Calculated properties

SmRbO₂ (R-3m), zirconium atom occupying a samarium lattice site (Zr_Sm) by hybrid DFT (HSE06) (remark: further charges may be stable; 4f levels left out) -> charge-state transition level (+/0) referenced to the VBM 4.90 eV, charge-state transition level (+/0) under the CBM 0.03 eV
KBOF₂ (P2₁/c), praseodymium atom occupying a potassium lattice site (Pr_K), reduced coordinates (0.35, 0.72, 0.85), position 4e by r2SCAN with HSE06 band edges (remark: further charges may be stable; 4f levels left out) -> charge-state transition level (2+/+) referenced to the VBM 5.37 eV, charge-state transition level (2+/+) under the CBM 2.74 eV, charge-state transition level (+/0) referenced to the VBM 6.97 eV, charge-state transition level (+/0) under the CBM 1.14 eV
MgZnTeSe (R3m), N on Se's site, in the growth that favours it most by r2SCAN+rVV10 with HSE06 band edges -> E_f(q = 0, EF = E_VBM) 1.96 eV, E_f(q = -1, EF = E_VBM) 2.07 eV
BaSO4 (Pnma), (100) surface, ending in BaO over 3 O, from the bulk band edges by DFT (r2SCAN) -> ionisation energy 5.79 eV